AsH3 adsorbed at the fluorinated (-111) face of monoclinic HfO2, 18.3 F per square nanometre (not dissociated, surface concentration 0.76E14 cm-2) was studied in RPBE-D3//r2SCAN+rVV10 (remark: not checked against measurements; the surface is metastable, as it has a lower form; a bond of the surface opens), where its adsorption energy, negative when adsorption is favourable equals -0.31 eV. Within RPA@PBEsol//r2SCAN+rVV10, RuCp2 adsorbed on α-cristobalite SiO2(101) with 4.9 F per nm² (not dissociated, surface concentration 0.61E14 cm-2) (remark: not checked against measurements) is found to have an adsorption energy, negative when adsorption is favourable of -0.30 eV. NMe3 adsorbed on Si(100)-(2×1), with one Cl on each dimer atom (coverage 0.85 per nm², intact) was studied in rev-vdW-DF2//r2SCAN+rVV10 (remark: not checked against measurements), where its adsorption energy, negative when adsorption is favourable equals -0.27 eV. H2O adsorbed on bare α-Al2O3(0001) (coverage 0.73 per nm², intact) was studied in r2SCAN+rVV10, where its adsorption energy, negative when adsorption is favourable equals -1.43 eV.